crystal & space group & system & method & remark & result \\
\hline
alpha-quartz SiO$_2$ & #154 & $\mathrm{P_{Si}}$–$\mathrm{Mg_{Si}}$ center, net spin 0 μB at charge +1 and 1 μB at charge 0, in a metastable form at charge 0 & HSE06 & it has rearranged away from the named sites; a lower electronic state was found; one vibration describes it poorly; such values missed their lab check & Huang–Rhys factor S for relaxation in charge state +1 from the geometry of charge state 0 41; effective vibrational energy ħΩ of the charge +1 state along the +1/0 configuration coordinate 53 meV; Huang–Rhys factor S for relaxation in charge state 0 from the geometry of charge state +1 230; effective vibrational energy ħΩ of the charge 0 state along the +1/0 configuration coordinate 23 meV \\
pristine palladium (111) substrate & - & N atom (in C6H14NSi; bonded to 2 C and Si) of reacted SiH3(NiPr2) (split into C6H14NSi (on Pd) and 3 × H (on Pd)), coverage 0.95 per nm² & r2SCAN on r2SCAN+rVV10 geometries & other products may be lower & ground-state q$_{Bader}$(N) -1.56 e; net Bader charge of the core-ionized nitrogen atom, core-hole charge included -1.34 e; number of electrons gained by the adsorbate on core-hole formation from Bader analysis, which overestimates the charge transfer 0.76 \\
HCHO* → CH$_2$* + O* on Mo(110) precovered with 10.7 F/nm² & - & 1.12 nm² cell & RPBE//rev-vdW-DF2 & the layer has a lower arrangement that the search missed; the layer rearranges into a higher form than its reference, and a lower one may exist; any barrier to entering the layer is left out & energy of the activated complex relative to the reactant in the gas phase -0.75 eV \\
bond scission of adsorbed CH$_2$C that gives CHC* and H* on iridium (100) & - & - & harmonic transition-state theory on rev-vdW-DF2 & this method missed its lab check on barriers & log10 k$_{fwd}$ (s⁻¹) at 200 °C 9.7; log10 k$_{fwd}$ (s⁻¹) at 300 °C 10.2; log10 k$_{fwd}$ (s⁻¹) at 400 °C 10.6; log10 of the reverse rate constant in s⁻¹ at 300 °C, per site at unit coverages 6.2 \\
initially clean Nb(110) after adsorption of 3.3 Br atoms per nm² & - & removal of one surface atom as Nb(g), 0.92 nm² cell & rev-vdW-DF2//r2SCAN+rVV10 & not checked against measurements; an upper bound & energy cost of removal at the easiest site found, with any ligands abstracted from the surface 8.43 eV \\
4H-SiC & P63mc & vanadium (V, which isn't a vacancy) on Si's site next to a vacancy of C, 4H polytype, charge +1, spin 1, on the hexagonal site of C and the hexagonal site of Si, about C3v symmetry, nucleus: Si with 4 C at 1.88 to 1.91 Å, 5.23 Å from the atom with the most spin, mean of 6 alike & HSE06 & rough, as it's sensitive to the k-mesh; the isotropic part lacks core polarization & ²⁹Si A-tensor principal component of least magnitude -0.18 MHz; ²⁹Si principal hyperfine coupling constant (intermediate in magnitude) -0.19 MHz; ²⁹Si principal hyperfine coupling constant of largest magnitude -1.68 MHz \\
fourth transition state in the aqueous cleavage of the Si-N bond of Si(NH2)2(OH)-N(SiH3)2 (a cluster model of silicon nitride) by H3PO4 with H3O⁺ & - & 3 further explicit waters, etchant at 1 mol/L, its parts already together, associative path; at this point: H transfer & B3LYP-D4/C-PCM & - & Si-N bond distance (bond to the leaving group) 1.910 angstrom; abs(ν$_{imag}$) 891 cm^-1 \\
B adatom on the Rh(111) surface with an initial B areal density of 23.5 nm⁻² & - & 1.57 nm² cell & optB88-vdW//rev-vdW-DF2 & the same calculation in rev-vdW-DF2 missed its lab check on clean surfaces; the surface itself rearranges; the layer has a lower arrangement that the search missed; the search may have missed a lower arrangement of the layer & ΔE$_{form}$ (ref. BH$_3$(g) and H$_2$(g)) -1.37 eV \\
substitutional P on the Si site with added H near the SiO$_2$/Si(001) interface & - & 7.8 Å into the Si from interface 1 & r2SCAN & one site in one model; the passivant doesn't stay bonded at the defect; not checked against measurements & hydrogen binding energy referenced to the free atom for a Fermi level at the silicon valence band edge (positive when bound) 0.91 eV; H binding energy with respect to the isolated atom, Fermi energy at the centre of the Si band gap (positive if binding is favourable) 1.20 eV; binding energy relative to an isolated H atom with the Fermi level at the Si conduction band minimum (positive = bound) 1.57 eV \\
monoclinic HfO$_2$ & #14 & $\mathrm{Sn_{Hf}}$–$\mathrm{Al_{Hf}}$ center, charge 0, spin 1/2, about C1 symmetry, nucleus: O with 3 Hf at 2.03 to 2.16 Å, 2.92 Å from the atom with the most spin & DD-PBE0 on HSE06 geometries & a lower, rearranged state exists & a$_{iso}$(¹⁷O) -4.35 MHz; A$_{dip}$(¹⁷O) (A∥ = A$_{iso}$ + 2A_dip) -4.83 MHz; ¹⁷O NQCC -1.04 MHz; spin-up minus spin-down electron count in the atom's Voronoi cell 0.026 electrons \\
GaN, layered hexagonal, buckling suppressed by constraint, cation-site dopants Zn (25%) and Mo (8.33%) & - & stress-free, one quasi-random Ga32Zn12Mo4N48 cell & r2SCAN+rVV10 & not checked against measurements & cell length a 3.336 angstrom; lattice constant c 4.727 angstrom \\
antiferrodistortive SrTiO$_3$ & - & $\mathrm{Tc_{Ti}}$ center, net spin 3 μB at charge 0 and 2 μB at charge -1 & HISS & depends on the cell's size; may include a distortion of the host itself; such barriers missed their lab check, and real ones can be far lower & electron capture barrier E$_b$ (classical, CCD, initial charge state q = 0) 0.10 eV \\
the aqueous equilibrium [Cr(H2O)6]³⁺ + C2H4O7P2⁴⁻ ⇌ [Cr(C2H4O7P2)(H2O)4]⁻ + 2 H2O & - & ligand, in any protonation state: 1-hydroxyethane-1,1-diphosphonate & PBE0-D3(BJ)/SMD//B3LYP-D4 with 12 explicit outer waters & the same calculation in ωB97M-V/SMD missed its lab check; the method's mean absolute error on like measurements is 3.3 log units & log K for binding at 25 °C 25.1 \\
SiMe3Cl adsorbed on bare Ni(100) & - & coverage 1.04 per nm², intact & r2SCAN+rVV10 & at best metastable, as a reacted form is lower in r2SCAN+rVV10 & net atoms-in-molecules (Bader) charge on the adsorbate 0.00 e; Φ(with adsorbate) − Φ(without adsorbate) -1.34 eV; absolute Hirshfeld spin moment of the adsorbate 0.03 μB \\
PtAl2 & Fm-3m & free-standing 0.82 nm diameter [100] nanowire, 18 atoms per repeat, as Al12Pt6 & r2SCAN & - & proportion of bulk bonds up to 3.07 Å long missing from the unrelaxed as-cut structure 31 %; proportion of under-coordinated atoms in the unrelaxed, as-cut geometry 83 % \\
In-Ga-Zn oxide (amorphous, 3:2:1 metal atomic ratio) & - & In atom (bonded to 6 O; 3.31 Å from the defect) at an O vacancy (charge 0; the missing O was bonded to 1 In, 1 Ga and 1 Zn; nearest metals In at 1.8 Å, Ga at 2.5 Å, Zn at 2.6 Å, Zn at 2.7 Å and In at 3.3 Å) & LAK on r2SCAN geometries & such values missed their lab check, which had only other elements; a learned potential made the glass; it may ionize in a larger cell; the sign means little, as η is near 1 & C_Q(¹¹⁵In) 177 MHz \\